Within r2SCAN+rVV10, the short-circuited TiN(111)/Pca2_1-HfO<sub>2</sub>(001)/TiN(111) heterostructure with each electrode terminated by its Ti plane (8 cation planes thick, rock-salt TiN strained to fit the film, abrupt single-domain model, polarization counted from cubic fluorite, with 1/2 O added for each outermost cation at its top interface, polarized toward the top interface, planes counted from the interface that the polarization points away from) (remark: not checked against measurements) is found to have a PDOS of cation plane 1 at the Fermi level of 0.21 per eV per cation, a PDOS of cation plane 2 at the Fermi level of 0.0099 per eV per cation, a PDOS of cation plane 3 at the Fermi level of 0.0012 per eV per cation, a PDOS of cation plane 4 at the Fermi level of 0.00014 per eV per cation, a PDOS of cation plane 5 at the Fermi level of 0.00024 per eV per cation and a PDOS of cation plane 6 at the Fermi level of 0.0037 per eV per cation.